When the gas-phase ligand exchange SiHCl3 + Al(N(CH3)2)3 → SiCl3N(CH3)2 + AlH(N(CH3)2)2 is calculated with transition-state theory with Eckart tunneling on PBE0-D3(BJ)//ωB97X-D3(BJ) (remark: not checked against measurements; part of the path wasn't followed, so the barrier may be higher; a far lower saddle may exist), the log10 of the rate constant in cm³ molecule⁻¹ s⁻¹ (100 °C, high-pressure limit) is -16.8, the log10 of the rate constant in cm³ molecule⁻¹ s⁻¹ (200 °C, high-pressure limit) is -16.6, the log10 of the rate constant in cm³ molecule⁻¹ s⁻¹ (300 °C, high-pressure limit) is -16.4 and the log10 of the rate constant in cm³ molecule⁻¹ s⁻¹ (400 °C, high-pressure limit) is -16.2.

When SiF₄ + Si₂H₆ → SiHF₃ + SiH₃SiH₂F (gas-phase ligand exchange) is calculated with transition-state theory with Eckart tunneling on r2SCAN-D4//ωB97X-D3(BJ) (remark: not checked against measurements), the log10 of the rate constant in cm³ molecule⁻¹ s⁻¹ (100 °C, high-pressure limit) is -36.7, the log10 of the rate constant in cm³ molecule⁻¹ s⁻¹ (200 °C, high-pressure limit) is -31.8, the log10 of the rate constant in cm³ molecule⁻¹ s⁻¹ (300 °C, high-pressure limit) is -28.6 and the log10 of the rate constant in cm³ molecule⁻¹ s⁻¹ (400 °C, high-pressure limit) is -26.3.

When the gas-phase reaction MoOF4 + C6H5OH → MoO(OC6H5)F3 + HF (second reactant: a molecular model of a phenolic hydroxyl; surface modeled: an oxidised carbon mask, or a resist) is calculated with transition-state theory with Eckart tunneling on ωB97M-V//ωB97X-D3(BJ) (remark: not checked against measurements), the log10 of the rate constant in cm³ molecule⁻¹ s⁻¹ (100 °C, high-pressure limit) is -18.0, the log10 of the rate constant in cm³ molecule⁻¹ s⁻¹ (200 °C, high-pressure limit) is -17.4, the log10 of the rate constant in cm³ molecule⁻¹ s⁻¹ (300 °C, high-pressure limit) is -17.0 and the log10 of the rate constant in cm³ molecule⁻¹ s⁻¹ (400 °C, high-pressure limit) is -16.7.

When the gas-phase reaction Mo(CO)5 + SiF(OH)(OSiH3)2 → MoH(OSiF(OSiH3)2)(CO)5 (second reactant: a molecular model of a silanol beside a fluoride; surface modeled: silica) is calculated with transition-state theory with Eckart tunneling on r2SCAN-D4//ωB97X-D3(BJ) (remark: not checked against measurements), the log10 of the rate constant in cm³ molecule⁻¹ s⁻¹ (100 °C, high-pressure limit) is -25.2, the log10 of the rate constant in cm³ molecule⁻¹ s⁻¹ (200 °C, high-pressure limit) is -23.5, the log10 of the rate constant in cm³ molecule⁻¹ s⁻¹ (300 °C, high-pressure limit) is -22.3 and the log10 of the rate constant in cm³ molecule⁻¹ s⁻¹ (400 °C, high-pressure limit) is -21.4.

When the gas-phase reaction Hf(N(CH3)2)3Cp + HOSiH2OSiH2OH → Hf(OSiH2OSiH2OH)(N(CH3)2)3 + CpH (path: proton relay through the neighboring OH; second reactant: a molecular model of a pair of neighbouring silanols; surface modeled: silica) is calculated with transition-state theory with Eckart tunneling on PW6B95-D3(BJ)//ωB97X-D3(BJ) (remark: not checked against measurements; the direct proton transfer may be lower), the log10 of the rate constant in cm³ molecule⁻¹ s⁻¹ (100 °C, high-pressure limit) is -29.9, the log10 of the rate constant in cm³ molecule⁻¹ s⁻¹ (200 °C, high-pressure limit) is -27.4, the log10 of the rate constant in cm³ molecule⁻¹ s⁻¹ (300 °C, high-pressure limit) is -25.7 and the log10 of the rate constant in cm³ molecule⁻¹ s⁻¹ (400 °C, high-pressure limit) is -24.5.

When gas-phase abstraction from SiF₄ by atomic hydrogen to form SiF₃ and HF is calculated with transition-state theory with Eckart tunneling on ωB97M-V//ωB97X-D3(BJ), the log10 of the rate constant in cm³ molecule⁻¹ s⁻¹ (100 °C, high-pressure limit) is -35.3, the log10 of the rate constant in cm³ molecule⁻¹ s⁻¹ (200 °C, high-pressure limit) is -29.9, the log10 of the rate constant in cm³ molecule⁻¹ s⁻¹ (300 °C, high-pressure limit) is -26.3 and the log10 of the rate constant in cm³ molecule⁻¹ s⁻¹ (400 °C, high-pressure limit) is -23.8.

When the gas-phase reaction MoOF4 + SiF(OSiH3)3 → Mo(OSi(OSiH3)3)F5 (second reactant: a molecular model of a fluoride; surface modeled: silica) is calculated with transition-state theory with Eckart tunneling on PW6B95-D3(BJ)//ωB97X-D3(BJ) (ωB97X-V for some structures) (remark: not checked against measurements), the log10 of the rate constant in cm³ molecule⁻¹ s⁻¹ (100 °C, high-pressure limit) is -32.2, the log10 of the rate constant in cm³ molecule⁻¹ s⁻¹ (200 °C, high-pressure limit) is -28.8, the log10 of the rate constant in cm³ molecule⁻¹ s⁻¹ (300 °C, high-pressure limit) is -26.5 and the log10 of the rate constant in cm³ molecule⁻¹ s⁻¹ (400 °C, high-pressure limit) is -24.9.

We ran transition-state theory with Eckart tunneling on PW6B95-D3(BJ)//ωB97X-D3(BJ) on MoO₂Cl₂ + N₂H₄ → MoO(NH₂NH)(OH)Cl₂ (addition, gas phase) (remark: not checked against measurements; may be far slower at low pressure) and found that its log10 of the rate constant in cm³ molecule⁻¹ s⁻¹ (100 °C, high-pressure limit) is -23.0, its log10 of the rate constant in cm³ molecule⁻¹ s⁻¹ (200 °C, high-pressure limit) is -21.5, its log10 of the rate constant in cm³ molecule⁻¹ s⁻¹ (300 °C, high-pressure limit) is -20.3 and its log10 of the rate constant in cm³ molecule⁻¹ s⁻¹ (400 °C, high-pressure limit) is -19.5.